Calculated properties

A Zn atom (bonded to 4 O; 3.97 Å from the defect) at interstitial H (charge -1; as a hydroxyl; nearest metals Zn at 2.4 Å, Zn at 2.4 Å, Zn at 2.7 Å, Zn at 2.8 Å and Zn at 2.9 Å) in amorphous In-Zn oxide (In:Zn = 1:3) was studied in HSE06 on r²SCAN geometries (remark: such values missed their lab check; a learned potential made the glass; it may ionize in a larger cell; metals trap two of the electrons, and in HSE06 such forms are almost never as stable as charge +1; includes a lasting rearrangement of the glass), where its electric quadrupole interaction constant C_Q(⁶⁷Zn) equals 19.3 MHz. A Zn atom (bonded to 4 O; 2.55 Å from the defect) at interstitial H (charge +1; as a hydroxyl; nearest metals Zn at 2.5 Å, Zn at 2.5 Å, Zn at 2.6 Å, Zn at 2.8 Å and Zn at 2.9 Å) in amorphous Ga-Zn mixed oxide with a molar Ga-to-Zn ratio of 1:5 was studied in r2SCAN meta-GGA (remark: such values missed their lab check; a learned potential made the glass; includes a lasting rearrangement of the glass), where its electric quadrupole interaction constant C_Q(⁶⁷Zn) equals 26.7 MHz and its η_Q equals 0.22.